Calculated properties

Crystal, System, Method, Remark, Activation barrier from the adsorbed reactant [eV]
removal of the CF3C(O)CC(CF3)O ligand from adsorbed Ir(CF3C(O)CC(CF3)O) on Ir(100) to form Ir* + CF3C(O)CC(CF3)O*, -, RPBE//rev-vdW-DF2, -, 0.82
Rh(hfac)(CO)2(ads) → Rh(CF3C(O)CC(CF3)O)(CO)2(ads) + H(ads) on Rh(111) bearing 7.6 O atoms per square nanometre, "1.57 nm² cell, hfac: hexafluoroacetylacetonate", r2SCAN+rVV10//rev-vdW-DF2, "the same calculation in rev-vdW-DF2 missed its lab check on clean surfaces' barriers; the layer rearranges into a higher form than its reference, and a lower one may exist; the layer has a lower arrangement that the search missed; the barrier may be too high, as the path starts above the reactants' lowest state; the surface itself rearranges; the search may have missed a lower arrangement of the layer; the slab's lower magnetic state isn't used", 2.36